Calculated properties

- CaBeO₂ in P3₁21: HSE06 ΔH_f -2.90 eV atom⁻¹
- Ca₃AlN in Pm-3m: HSE06 calculated electronic band gap 0.00 eV